Calculated properties

formula & symmetry & case & functional & remark & result \\
\hline
scheelite-type ZrSiO$_4$ & - & under biaxial strain of +1.5% in the (110) plane, other dimensions fixed & DFT (r2SCAN) & - & reciprocal of the direction-averaged inverse hole effective mass 1.681 m₀; E$_{strained}$ − E$_{unstrained}$ 6.902 meV/atom; average in-plane stress (σ$_{xx}$ + σ$_{yy}$)/2 (tensile > 0) 7.767 GPa \\
C$_{16}$H$_4$Cl$_4$N$_4$ & P$\bar{1}$, no. 2 & pressure: 0.5 GPa & rVV10 & doubtful & reciprocal of the direction-averaged inverse hole effective mass 1.267 m₀ \\
Cs2CaZn2S4 & C2/m & +1% uniaxial strain along [010] & DFT (PBEsol) & - & reciprocal of the direction-averaged inverse hole effective mass 0.776 m₀; E$_{strained}$ − E$_{unstrained}$ 0.473 meV/atom; uniaxial stress (+ tensile, − compressive) 0.588 GPa \\
C$_{14}$H$_8$Se$_2$ & P2$_1$/c, no. 14 & lattice parameters set to C$_{14}$H$_8$S$_2$ values & HSE06+D3(BJ) & doubtful & reciprocal of the direction-averaged inverse hole effective mass 3.878 m₀ \\
MgHg$_5$S$_6$ & R32, no. 155 & - & DFT (r2SCAN) & - & reciprocal of the direction-averaged inverse hole effective mass 0.647 m₀ \\
Cs$_4$Ca$_2$Cl$_4$IBr$_3$ & Amm2, no. 38 & +0.5% strain applied along the [010] axis & DFT (r2SCAN) & doubtful & reciprocal of the direction-averaged inverse hole effective mass 1.840 m₀ \\
C$_6$H$_6$BrN & P2$_1$/m, no. 11 & - & DFT-LDA & doubtful & reciprocal of the direction-averaged inverse hole effective mass 5.117 m₀ \\
C12H10P2Te2 & P1 & - & r²SCAN+D3(BJ)-ATM+SOC & - & reciprocal of the direction-averaged inverse hole effective mass 0.979 m₀ \\
C$_{13}$H$_{12}$Cl$_2$N$_2$OZn & P$\bar{1}$, no. 2 & pressure: 2 GPa & HSE06+D3 & doubtful & reciprocal of the direction-averaged inverse hole effective mass 4.549 m₀ \\
YGe$_2$TaO$_8$ & I$\bar{4}$m2, no. 119 & +1.5% strain applied along the [001] axis & LAK & - & reciprocal of the direction-averaged inverse hole effective mass 3.206 m₀; E$_{strained}$ − E$_{unstrained}$ 2.721 meV/atom; uniaxial stress (+ tensile, − compressive) 5.465 GPa \\
MgCd3SSe3 & P3m1 & -3% biaxial strain in the (0001) plane & DFT (PBEsol) & - & reciprocal of the direction-averaged inverse hole effective mass 0.274 m₀; E$_{strained}$ − E$_{unstrained}$ 13.61 meV/atom; average in-plane stress (σ$_{xx}$ + σ$_{yy}$)/2 (tensile > 0) -2.668 GPa \\
SeO2 & Pmc21 & +2% biaxial strain in the (010) plane, other dimensions held & GAM & - & reciprocal of the direction-averaged inverse hole effective mass 1.963 m₀; median of the optical transition energies 6.879 eV \\
ordered Ge$_{0.4}$Si$_{0.6}$ & Imma, no. 74 & - & DFT (PBEsol) & doubtful: the gap is so narrow that the bands may be inverted & reciprocal of the direction-averaged inverse hole effective mass 0.157 m₀ \\
C$_{18}$H$_{10}$Cl$_2$O$_2$S$_2$ & P$\bar{1}$, no. 2 & pressure: 2 GPa & r²SCAN+D4 & doubtful & reciprocal of the direction-averaged inverse hole effective mass 3.662 m₀ \\
ordered Ga$_{0.5}$Al$_{0.5}$N & Cm, no. 8 & under biaxial strain of +0.75% in the (100) plane & DFT (PBEsol) & - & reciprocal of the direction-averaged inverse hole effective mass 0.541 m₀; E$_{strained}$ − E$_{unstrained}$ 1.605 meV/atom; average in-plane stress (σ$_{xx}$ + σ$_{yy}$)/2 (tensile > 0) 3.210 GPa \\
Rb$_2$InGaAs$_2$O & Cm, no. 8 & pressure: 1 GPa & WC & doubtful & reciprocal of the direction-averaged inverse hole effective mass 0.312 m₀ \\
GeSi$_{13}$ & Cm, no. 8 & +1.6% strain applied along the [010] axis & DFT (PBEsol) & - & reciprocal of the direction-averaged inverse hole effective mass 0.217 m₀; E$_{strained}$ − E$_{unstrained}$ 2.446 meV/atom; uniaxial stress (+ tensile, − compressive) 2.408 GPa \\
Pb$_5$CdSeTe$_5$ & P3m1, no. 156 & under biaxial strain of -2.4% in the (0001) plane & GLLB-SC & - & reciprocal of the direction-averaged inverse hole effective mass 0.204 m₀ \\
YVNO & P4/mmm, no. 123 & - & DFT (PBEsol) & doubtful: the gap is so narrow that the bands may be inverted & reciprocal of the direction-averaged inverse hole effective mass 2.681 m₀ \\
YScIn$_2$N$_4$ & R3m, no. 160 & under biaxial strain of +3% in the (0001) plane & DFT (r2SCAN) & - & reciprocal of the direction-averaged inverse hole effective mass 0.675 m₀; E$_{strained}$ − E$_{unstrained}$ 27.43 meV/atom; average in-plane stress (σ$_{xx}$ + σ$_{yy}$)/2 (tensile > 0) 11.14 GPa \\
InGa$_2$AlSb$_4$ & Aem2, no. 39 & - & DFT (r2SCAN) & - & reciprocal of the direction-averaged inverse hole effective mass 0.093 m₀; median of the optical transition energies 3.384 eV; ΔE vs. I$\bar{4}$ order 1.974 meV/atom \\
BaAg$_2$SnSe$_3$Te & P1, no. 1 & - & MS2 & - & reciprocal of the direction-averaged inverse hole effective mass 0.348 m₀ \\
Sc7AlN8 & Imm2 & at 8 GPa & DFT (r2SCAN) & - & reciprocal of the direction-averaged inverse hole effective mass 0.369 m₀ \\
GaVO4 & Pnc2 & - & DFT (r2SCAN) & - & reciprocal of the direction-averaged inverse hole effective mass 2.412 m₀; Voigt–Reuss–Hill shear modulus 71.02 GPa; Hill-averaged Young's modulus 190.5 GPa; Hill-averaged Poisson ratio 0.341; longitudinal wave velocity of the polycrystalline aggregate 7.498 km/s \\